NiSi (Pnma, no. 62), Ge–C complex, with Ge substituting for Si and C sitting off-center in the Ni vacancy,, MnP prototype, 96 sites in the supercell, d = 2.01 Å, site distance 2.26 Å, common host neighbours: 1, 3 Si + 1 Ni around C; r²SCAN; V_rel(pair) − ΣV_rel(isolated defects) -0.2 Å3; largest shift in position of any host atom 0.20 angstrom; Bader charge on Ge 0.54 e; shortest Ge-Ni interatomic distance 2.33 angstrom; Ge off-site displacement 0.56 angstrom; Bader charge on C -2.26 e
Ru (P6₃/mmc, no. 194), Ti_Ru-B_i pair, supercell of 96 sites, pair distance 3.31 Å, 3 shared host neighbours, B with 6 neighbouring Ru; r²SCAN; V_rel(pair) − ΣV_rel(isolated defects) -0.1 Å3; largest shift in position of any host atom 0.13 angstrom; Bader charge on Ti 1.43 e; shortest Ti-Ru interatomic distance 2.65 angstrom; Ti off-site displacement 0.02 angstrom; Bader charge on B -0.05 e
Mo (Im-3m), C-H pair (interstitial C and interstitial H), 108-site supercell, 2.43 Å apart, sharing 2 host neighbours, C beside 6 Mo, H beside 4 Mo; r²SCAN; V_rel(pair) − ΣV_rel(isolated defects) -0.2 Å3; largest shift in position of any host atom 0.38 angstrom; Bader charge on C -1.47 e; shortest C-Mo interatomic distance 1.95 angstrom; Bader charge on H -0.50 e; shortest H-Mo interatomic distance 1.84 angstrom
Cu (Fm3̄m, no. 225), Co_Cu-B_i pair, 4.04 Å pair in a 108-site cell, 1 host atom common to both first shells, B–Cu coordination number 6; r²SCAN; V_rel(pair) − ΣV_rel(isolated defects) 0.0 Å3; largest shift in position of any host atom 0.16 angstrom; Bader charge on Co 0.19 e; shortest Co-Cu interatomic distance 2.47 angstrom; Co off-site displacement 0.04 angstrom; Bader charge on B -0.25 e
Co (Fm3̄m, no. 225), interstitial H paired with interstitial O, 108-site supercell, H–O distance 5.00 Å, no shared host neighbors, H coordinated by 6 Co and O by 6 Co; r²SCAN; V_rel(pair) − ΣV_rel(isolated defects) 0.0 Å3; largest shift in position of any host atom 0.17 angstrom; Bader charge on H -0.33 e; shortest H-Co interatomic distance 1.79 angstrom; Bader charge on O -1.16 e; shortest O-Co interatomic distance 1.92 angstrom
CuAl₂ (I4/mcm, no. 140), Ru_Cu-C_i pair, θ phase, supercell of 96 sites, pair separation 5.74 Å, no common host neighbour, C coordinated by 4 Al; r²SCAN; V_rel(pair) − ΣV_rel(isolated defects) 0.4 Å3; largest shift in position of any host atom 0.20 angstrom; Bader charge on Ru -3.92 e; shortest Ru-Cu interatomic distance 2.50 angstrom; Ru off-site displacement 0.03 angstrom; Bader charge on C -2.63 e